formula, space group, functional, remark, result
orthorhombic MnScTiO5, P212121, r²SCAN+U, -, heat of formation -3.10 eV atom⁻¹
orthorhombic MnAlSi2, Cmcm, DFT-r2SCAN, -, B_0 163 GPa
Zn3Si5P6, R3, LAK, -, atomic volume 19.6 Å3/atom
orthorhombic Cu3CdSbS5, C2221, r²SCAN+rVV10, -, heat of formation -0.37 eV atom⁻¹
Fe2MoO4, C2/m, r²SCAN+U, -, shear elastic modulus 57 GPa; modulus of elasticity 155 GPa
tetragonal ThCoSn, P4/nmm, DFT-r2SCAN, -, total magnetic moment per atom 0.42 μB per atom
orthorhombic YMgZrN3 (011) surface, Cmcm, DFT-r2SCAN, perhaps lowered by a distortion, surface energy σ 0.68 J m-2
LiBiS2, P-3m1, HSE06 with spin-orbit coupling, -, "E_g,dir − E_g (HSE06+SOC) 0.03 eV; HSE06 energy gap without minus with spin-orbit interaction 0.71 eV"